Calculations on gaseous WCl5(OSiMe3) with PBE0-D3(BJ) yield a shortest W-Cl distance (centre to ligand) of 2.290 Å, a longest W-Cl distance (centre to ligand) of 2.320 Å, a W-O distance (centre to ligand) of 1.802 Å, an intrinsic atomic orbital charge on the central W of 1.50 e and a Bader charge on the central W of 2.76 e.